DFT results

crystal & space group & system & functional & remark & result & experiment \\
\hline
Zr8Al4C11 & R-3m & - & DFT (r2SCAN) & - & shear elastic modulus 155 GPa; E 374 GPa & - \\
CuGaAl4Se8 & P-42m & - & DFT (r2SCAN) & - & V/N 23.8 Å3/atom & - \\
NaAg2 & Fd-3m & - & DFT (r2SCAN) & - & net magnetic moment μ 0.00 Bohr magnetons per atom & - \\
YSi3O & P-3m1 & - & r2SCAN+rVV10 & - & E_form -1.42 eV/atom & - \\
LiGaSi2As4(100) surface & I-42m & - & DFT (r2SCAN) & may be polar & surface energy σ 1.01 J/m² & - \\
ZrBr2 & P63/mmc & - & HSE06+D3 & - & computed Eg^dir 1.90 eV; computed E_gap with SO coupling 1.00 eV; mass density 5.94 g/cm^3; energy above the convex hull of competing phases -88 meV/atom & ZrBr2 (phase not stated): density = 5 g/cm³ \\
LaInSe2 & Amm2 & - & r2SCAN+rVV10 & - & E_form -1.61 eV/atom & - \\
InGaSe3 & R3m & - & r2SCAN+rVV10 & - & mass density 5.55 g/cm^3; energy above the convex hull of competing phases 20 meV/atom; cohesive energy of the solid 3.43 eV/atom & - \\
NaNbO3 & Pmc2_1 & - & DFT (r2SCAN) & - & E_form -2.74 eV/atom & NaNbO3 (Pbcm): formation enthalpy = -1315.9 kJ/mol (298 K) \\
Ta3Re & P4/mmm & - & DFT (r2SCAN) & - & bulk modulus B 243 GPa & - \\
PtSiS & Pca2_1 & temperature: 300 & Boltzmann equation in r2SCAN & - & r²SCAN-calculated mean κph at 300 K 35.5 W m⁻¹ K⁻¹; lowest directional κL at 300 K (r2SCAN, phonon BTE) 26.60 W m⁻¹ K⁻¹; highest-to-lowest directional ratio of lattice thermal conductivity κl at 300 K obtained by solving the BTE with r2SCAN force constants 1.57; mean fractional phonon linewidth at T = 300 K from r²SCAN Boltzmann transport calculations 0.23 %; fraction of the phonon thermal conductivity carried by interband tunneling at 300 K (r2SCAN BTE) 0.15 % & - \\
V2Ru4ZnSn & P4/mmm & - & hybrid DFT (HSE06) & - & net magnetic moment μ 0.00 Bohr magnetons per atom & - \\